DFT results

Compound	Symmetry	System	observed	Method	Remark	Result
Cd4Mg2STe5	P3m1	-	-	PBEsol	doubtful	average electronic part of the relative permittivity 7.441; direction-averaged n(0) 2.728
Ba2OsH6	Fm-3m	-	-	HSE06	without LO-TO splitting	ω_max(Γ) 1867 1/cm
Ba2AuP	Fm-3m	+1.5% biaxial strain in the (111) plane, other dimensions held	-	MACE-MPA-0 (machine-learned potential)	-	energy relative to the unstrained structure 2.817 meV/atom; mean in-plane normal stress in the tension-positive convention 0.905 GPa
LiHfIrGe	F-43m	-	-	LAK	-	hole effective mass mh* harmonically averaged over directions 0.607 m_e
Zr5VN6	P-3m1	-	-	HSE06	not the ground state; doubtful	calculated bandgap energy 0.00 eV
C2F4	P21/c	-	-	HSE06+D3	-	calculated bandgap energy 6.48 eV
Nb2MoPd	P4/mmm	-	-	rev-vdW-DF2	-	volume per atom 16.7 Å3/atom
LaRu	Pm-3m	-	-	PET-OMAD-S (machine-learned potential)	-	polycrystalline shear modulus in the Voigt-Reuss-Hill approximation 5.02 GPa; Young's modulus E in the Hill approximation 14.82 GPa; C11 110.5 GPa; C12 94.42 GPa; C44 3.63 GPa; ν (Hill average) 0.475
Sc2O2S	P-3m1	-4.5% uniaxial strain along [0001], other dimensions held	-	DSH	-	calculated bandgap energy 4.21 eV
Ca2PtAuP2	P-6m2	-	-	PBEsol	-	bulk modulus B0 89 GPa
NaIrS2	R3m	-	-	PBEsol0	-	calculated bandgap energy 2.64 eV
SrCa2NP	P4/mmm	-	-	r2SCAN	-	volume per atom 22.6 Å3/atom
ordered AlP0.5Sb0.5	R3m	at 3 GPa	-	PBEsol	-	wavenumber of the lowest-lying optical phonon at the Brillouin zone centre (negative if imaginary) 62.07 1/cm; mean κ_lat (T = 300 K) 27.34 W m-1 K-1; in-plane (⊥ c) lattice thermal conductivity at 300 K 29.71 W m-1 K-1; lattice thermal conductivity κL along c at 300 K 22.60 W m-1 K-1; κl,avg (300 K, no isotope scattering) 27.70 W m-1 K-1
InVO4	Cmcm	-	bulk modulus 69 GPa (CrVO4-type)	PBEsol	-	bulk modulus B0 82 GPa
HfAgGa	P-6m2	-	-	r2SCAN	without LO-TO splitting	ω_max(Γ) 220 1/cm
CaHN	Pnma	-	-	PBEsol	-	calculated bandgap energy 2.02 eV
Ti2Ru2C3N	Cmmm	-	-	PET-MAD-S 1.6 (machine-learned potential)	-	wavenumber of the lowest-lying optical phonon at the Brillouin zone centre (negative if imaginary) -144.5 1/cm
BeZnSe2	P3m1	-1.5% uniaxial strain along [0001]	-	PBEsol	-	volume per atom 19.5 Å3/atom
ordered In0.2Al0.8P0.2Sb0.8	R3m	on the lattice of GaAl4PSb4	-	PBEsol	-	wavenumber of the lowest-lying optical phonon at the Brillouin zone centre (negative if imaginary) 26.47 1/cm
Cu2ZrTe3	C2/m	at 8 GPa	-	PBEsol	-	electronic DOS in a window of about ±0.4 eV centered on the Fermi energy 0.200 states/eV per atom
LaRuGe2	R-3m	on the lattice of LaNiGe2	-	LDA	-	calculated bandgap energy 0.00 eV
K2PbSnP2	P3m1	-	-	LDA	without LO-TO splitting	ω_max(Γ) 310 1/cm
Sc6YGaO12	R-3	-	-	PBEsol	-	bulk modulus B0 179 GPa
La2YMoO6	P1	-	-	CHGNet 0.3.0 (machine-learned potential)	not the ground state	volume per atom 16.0 Å3/atom